DFT results

| Formula | Space group | Case | Functional | Remark | Result |
|---|---|---|---|---|---|
| K3NaCu4Mo4N8 | I-4m2 | - | GGA-PBE | doubtful | longest distance from N to its first shell of neighbours 2.180 Å |
| B2NP | C2/m | at 1.5 GPa | PBE+D3(BJ) | - | longest distance from N to its first shell of neighbours 1.545 Å; change in volume -4.301 % |
| Sn3Ge2SiN8 | C2/m | +2% uniaxial strain along [001] | GGA-PBEsol | - | longest distance from N to its first shell of neighbours 2.156 Å; mean transverse strain -0.482 % |
| ZrNb2N3 | Immm | - | GGA-PBE | - | longest distance from N to its first shell of neighbours 2.305 Å |
| Ge3Si3N8 | Pm | -3% uniaxial strain along [001] | GGA-PBEsol | - | longest distance from N to its first shell of neighbours 1.843 Å; mean transverse strain 0.870 % |
| In2Ga3AlN6 | Cm | +1.2% biaxial strain in the (100) plane | GGA-PBE | - | longest distance from N to its first shell of neighbours 2.202 Å; strain normal to the (100) plane -0.934 % |
| Y6ScGaN8 | C2/m | +3% uniaxial strain along [010] | GGA-PBEsol | - | longest distance from N to its first shell of neighbours 2.432 Å; mean transverse strain -0.794 % |
| Ga3P2N | Cc | +1% uniaxial strain along [100] | GGA-PBEsol | - | longest distance from N to its first shell of neighbours 2.033 Å; mean transverse strain -0.234 % |
| Na3BN2 | P21/c | +0.8% biaxial strain in the (100) plane | r²SCAN | - | longest distance from N to its first shell of neighbours 1.349 Å |
| ZrTaNbN3 | Imm2 | -1.2% biaxial strain in the (001) plane | r²SCAN | - | longest distance from N to its first shell of neighbours 2.414 Å; strain normal to the (001) plane 1.250 % |
| Al2TaNbN4O2 | P1 | - | GGA-PBE | - | longest distance from N to its first shell of neighbours 1.970 Å |
| WMoN3F3 | Cm | +2.4% biaxial strain in the (100) plane | GGA-PBEsol | - | longest distance from N to its first shell of neighbours 1.853 Å; strain normal to the (100) plane -0.405 % |
| ScAlN2 | C2/m | +0.8% biaxial strain in the (010) plane | GGA-PBE | - | longest distance from N to its first shell of neighbours 2.300 Å; strain normal to the (010) plane -0.304 % |
| Sc3Al2N5 | C2/m | +3% biaxial strain in the (100) plane | r²SCAN | - | longest distance from N to its first shell of neighbours 2.324 Å; strain normal to the (100) plane -1.262 % |
| Ge2SiN4 | Pm | -2% uniaxial strain along [010] | LDA | - | longest distance from N to its first shell of neighbours 1.856 Å; mean transverse strain 0.412 % |
| YInN2 | P21/m | +3% biaxial strain in the (010) plane | r²SCAN | - | longest distance from N to its first shell of neighbours 2.586 Å; strain normal to the (010) plane -2.044 % |